{"compound": "GaFeMn4", "space_group": "Cm", "method": "DFT-r2SCAN", "maximum local magnetic moment [Bohr magnetons]": 3.57, "volume magnetization μ_0M [T]": 0.00, "magnitude of the spin polarization at the Fermi level [%]": 0.00, "FM stabilisation energy against the most favourable competing order [meV per magnetic atom]": -124}